According to SevenNet-l3i5 (machine-learned potential), Nb6SeS [Pm-3] has an energy of mixing from Nb3S and Nb3Se in the Pm-3n structure of 3.608 meV/atom.